Calculated properties

formula; system; functional; remark; result
dissociation of gaseous In(NH₂) into In and NH₂; -; B2GP-PLYP-D3(BJ)//ωB97X-D3(BJ); not checked against measurements; 0 K bond dissociation energy 3.06 eV
otherwise clean Si(001)-2×1 with one P atom in the nearest like top site not bonded to the site; "reaction GeH3* → GeH2* + H* (decomposition of an adsorbed fragment; the group's H moves to a surface Si atom that is three or more bonds from its site, and its Ge atom bonds to a surface P atom that is two bonds from its site) at the two atoms of one dimer (Si-GeH3 and Si-H), 2.36 nm² cell"; RPBE//r2SCAN+rVV10; "r2SCAN+rVV10 missed its lab check on barriers; a bare dimer is flat rather than buckled in some state; a spin crossing wasn't calculated; a structure isn't fully relaxed; its electronic state is in doubt"; "activation energy 0.83 eV; reverse barrier 0.87 eV"
low-density amorphous InGaZnO₄ (5.24 g/cm³); "O atom (of a hydroxyl; neighbours In at 2.22 Å (which has 5 O), In at 2.25 Å (6 O), In at 2.30 Å (5 O); H at 0.969 Å; 0.97 Å from the defect) at interstitial H (charge +1; as a hydroxyl; nearest metals In at 2.6 Å, In at 2.7 Å, In at 2.7 Å, Zn at 2.7 Å and Zn at 3.6 Å)"; DFT-r2SCAN; "such values missed their lab check; a learned potential made the glass"; "C_Q(¹⁷O) -6.36 MHz; quadrupolar asymmetry parameter ηQ 0.44"
gas-phase reaction MgCp(NEtMe) → MgCp + NEtMe; -; a collision-limit estimate on CCSD(T)//PBE0-D3(BJ); not checked against measurements; "log10(k∞,max/s⁻¹) at 200 °C -14.1; log10(k∞,max/s⁻¹) at 300 °C -8.5; log10(k∞,max/s⁻¹) at 400 °C -4.5"
dissociative ionization of gaseous Zr(SH)₄ to Zr(SH)₃⁺ + SH + 2e⁻ by electron impact; -; r2SCAN-D4//ωB97X-D3(BJ); not checked against measurements; thermochemical threshold Eth(0 K) 10.72 eV
SiIN(CH₃)₂ on Si-terminated HfSi(210) (b < c < a setting); -; RPBE//rev-vdW-DF2; "the same calculation in rev-vdW-DF2 missed its lab check; some starts fell apart, so it may be short-lived"; formation energy relative to CH₄(g), NH₃(g), SiH₄(g), HI(g) and H₂(g) 0.85 eV
gas-phase ion-pair formation e⁻ + In(C5Me5)Me2 → In(C5Me5)Me⁺ + CH3⁻ + e⁻; -; ωB97M-V//ωB97X-D3(BJ); not checked against measurements; thermochemical threshold Eth(0 K) 7.79 eV
scission of chemisorbed SiCl₃I into adsorbed SiCl₂I and adsorbed Cl on CsCl-type RuSi(110) with Ru/Si termination; -; optB88-vdW//rev-vdW-DF2; "the same calculation in rev-vdW-DF2 missed its lab check; only an estimate, as no saddle converged"; "reaction barrier measured from the adsorbed reactant 0.17 eV; transition-state energy referenced to the vapour-phase reactant -0.62 eV"